Simulation summary

CsRbAs2O4 [Pmc21]; DFT-r2SCAN; theoretical density 4.207 g/cm^3; average distance from each atom to its closest neighbor 2.041 Å; a-axis length 5.551 Å; b-axis lattice constant 7.635 Å; cell parameter along the c axis 8.052 Å; Rb–neighbour distance averaged over the 8 closest atoms 3.136 Å